As1 Nb1 O4 in Pc, P(O) (site 3 of 4), site fraction 1/16 by r2SCAN+D3(BJ)-ATM → total magnetization of the cell 1 μ_B, largest atomic spin magnetic moment 0.482 μ_B